formula & symmetry & system & theory & remark & result \\
\hline
NiPd5 & No. 189 & - & PBEsol & - & near-E_F spin polarization -62.30 %; G_Hill 54.77 GPa; Hill-averaged Young's modulus 150.7 GPa; C11 295.9 GPa; C12 163.6 GPa; C13 149.4 GPa \\
Y4Fe4B3C & I4mm & - & LDA & doubtful: the result may owe much to the strain of another method's geometry & near-E_F spin polarization -34.88 %; largest local magnetic moment (spin contribution) 1.357 Bohr magnetons \\
EuCu2Sn2 & C2/m & on the lattice of CaCu2Sn2 & MGGAC & - & near-E_F spin polarization 61.88 %; largest local magnetic moment (spin contribution) 6.504 Bohr magnetons \\
AuBe5-type HfNi5 & - & - & HSE06 & - & near-E_F spin polarization 26.28 %; largest local magnetic moment (spin contribution) 0.975 Bohr magnetons \\
MnNbAl & No. 194 & on the lattice of TiNbAl & r2SCAN & - & near-E_F spin polarization 7.97 %; largest local magnetic moment (spin contribution) 3.646 Bohr magnetons \\
CoBi2O6 & No. 162 & - & r2SCAN & - & near-E_F spin polarization -94.09 % \\
LuCo4Au & F-43m & - & r2SCAN+rVV10 & - & near-E_F spin polarization -67.96 %; largest local magnetic moment (spin contribution) 1.827 Bohr magnetons \\
Ti3Rh2Ag & No. 123 & - & TM & - & near-E_F spin polarization 6.93 %; largest local magnetic moment (spin contribution) 0.536 Bohr magnetons \\
CoGe2 (cobalt digermanide) & No. 58 & on the lattice of IrGe2 & PBEsol & doubtful & near-E_F spin polarization -21.00 % \\
CoPdCu2N & No. 123 & -3% biaxial strain in the (001) plane & AM05 & - & near-E_F spin polarization -63.75 %; largest local magnetic moment (spin contribution) 1.310 Bohr magnetons; average of the two in-plane principal stresses (tension taken as positive) -11.46 GPa \\
Na2TiCrSe4 & No. 10 & - & PBEsol & - & near-E_F spin polarization 82.50 %; G_Hill 28.41 GPa; Hill-averaged Young's modulus 71.81 GPa; largest local magnetic moment (spin contribution) 3.077 Bohr magnetons; Poisson's ratio (Voigt–Reuss–Hill average) 0.264; polycrystalline longitudinal elastic wave velocity v_l 4.358 km/s \\
K2HfRuO6 & No. 225 & - & TPSS & - & near-E_F spin polarization 44.94 %; largest local magnetic moment (spin contribution) 0.767 Bohr magnetons \\